Task: estimate the PBE+D3(BJ) result for Al2SbAs (P-4m2).
Answer: ΘD (elastic) 323.6 K

Q: What does PET-OMat-S (machine-learned potential) give for Si3Ge2Sn (Cm)?
A: The ΘD (elastic) is 370.0 K.

Task: estimate the PET-MAD-S 1.6+D3(BJ) (machine-learned potential) result for AlGa2BN4 (Amm2) (remark: doubtful: the cell is unstable against strain in DFT).
Answer: ΘD (elastic) 566.5 K

Task: estimate the MACE-MPA-0 (machine-learned potential) result for YRe2GeC (Cmcm).
Answer: ΘD (elastic) 267.5 K

Task: estimate the GGA-PBEsol result for Li2TaNbO6 (R3).
Answer: ΘD (elastic) 388.9 K

Q: What does Stillinger-Weber (force field) give for CdHgTe2 (P-4m2)?
A: The ΘD (elastic) is 161.3 K.

Q: What does GGA-PBEsol give for FeAs4 (C2/c)?
A: The ΘD (elastic) is 428.0 K.

Task: estimate the PET-OMAD-S (machine-learned potential) result for Na3LiH8N4 (C2).
Answer: ΘD (elastic) 306.8 K

Q: What does rigid-ion Morse (force field) give for Sn2GeSiO8 (Pmmm)?
A: The ΘD (elastic) is 675.4 K.

Q: What does GGA-PBEsol give for Al2InGa3Sb6 (P31m) (remark: doubtful: the k-mesh, or the interpolation on it, may be too coarse)?
A: The ΘD (elastic) is 229.7 K.

Task: estimate the MACE-MPA-0 (machine-learned potential) result for NaLiNb2O6 (R3).
Answer: ΘD (elastic) 438.8 K

Q: What does GGA-PBEsol give for gadolinium orthogallate (C2/m)?
A: The ΘD (elastic) is 395.5 K.